{"formula": "Al₂PI", "sg": "P6̄m2", "xc": "rev-vdW-DF2", "average volume per atom [Å³ per atom]": 27.0}
{"formula": "wolframite-type ScNbO4", "sg": "P2/c", "case": "+2% biaxial strain in the (001) plane", "xc": "PBEsol", "average volume per atom [Å³ per atom]": 11.8}